Simulation summary

Formula & Symmetry & System & Theory & Remark & Isotropic ¹⁰⁷Ag hyperfine coupling a [MHz] & Axial ¹⁰⁷Ag hyperfine coupling b (A∥ = a + 2b) [MHz] \\
\hline
monoclinic hafnium dioxide & P2$_{1}$/c & Ag at the Hf position, charge 0, spin 1/2, about C1 symmetry, nucleus: Ag with 4 O at 1.94 to 2.01 Å, part of the defect, 3.0 Å from the atom with the most spin & DD-PBE0 on HSE06 geometries & transition-metal guests' couplings missed their lab check & 2.23 & -0.48 \\